Formula & Symmetry & System & Method & Remark & Result \\
\hline
monoclinic Fe$_{2}$Ca$_{2}$Ge$_{2}$N (010) surface & No. 12 & 9.8 Å film & DFT-PBEsol & - & electronic density of states near the Fermi level (within about 0.2 eV) 0.708 states/eV per atom \\
monoclinic CuAu$_{4}$Pd$_{3}$ (010) surface & No. 12 & 6.0 Å film & HISS & doubtful & electronic density of states near the Fermi level (within about 0.2 eV) 0.296 states/eV per atom \\
orthorhombic Al$_{5}$GaNi$_{6}$ (010) surface & No. 65 & 6.1 Å film & DFT-HSE06 & doubtful & electronic density of states near the Fermi level (within about 0.2 eV) 0.327 states/eV per atom \\
tetragonal AgNiSc$_{2}$ (110) surface & No. 123 & 6.7 Å film & DFT-HSE06 & - & electronic density of states near the Fermi level (within about 0.2 eV) 0.556 states/eV per atom \\
orthorhombic PdZrSb (001) surface & No. 62 & 4.0 Å film & mBEEF & - & electronic density of states near the Fermi level (within about 0.2 eV) 1.064 states/eV per atom \\
monoclinic Al$_{3}$Ga$_{2}$Zn$_{2}$ & No. 12 & - & BLYP & - & electronic density of states near the Fermi level (within about 0.2 eV) 0.368 states/eV per atom \\
rhombohedral Sn$_{4}$AgCo$_{2}$ (10-11) surface & No. 166 & 3.6 Å film & DFT-HSE06 & doubtful & electronic density of states near the Fermi level (within about 0.2 eV) 0.444 states/eV per atom \\
Ti4TaRu5 & P4/mmm & - & HISS & doubtful & electronic density of states near the Fermi level (within about 0.2 eV) 0.201 states/eV per atom \\
Fe2CoPdNi2 & - & (100) film, about 11 Å thick (on the ordered crystal's own axes) & DFT-HSE06 & - & electronic density of states near the Fermi level (within about 0.2 eV) 0.316 states/eV per atom; electron spin polarization in an energy window around E$_{F}$ -30.14 %; largest local spin magnetic moment μ$_{spin}$ 3.388 Bohr magnetons \\
monoclinic NiNbHfSi$_{2}$ & No. 12 & - & DFT-PBEsol & - & electronic density of states near the Fermi level (within about 0.2 eV) 0.518 states/eV per atom; arithmetic mean of the Voigt and Reuss shear moduli 104.5 GPa; E$_{VRH}$ 265.9 GPa; polycrystalline Poisson's ratio ν (Hill average) 0.272; longitudinal wave velocity of the polycrystalline aggregate 6.165 km/s; speed of sound (shear waves, polycrystal) 3.451 km/s \\
PtAu5Ag4 & P4/mmm & (101) surface, 11.3 Å film & DFT-HSE06 & doubtful & electronic density of states near the Fermi level (within about 0.2 eV) 0.302 states/eV per atom \\
IrPd5 & P-6m2 & (11-20) surface, 8.2 Å film & DFT-HSE06 & - & electronic density of states near the Fermi level (within about 0.2 eV) 1.095 states/eV per atom \\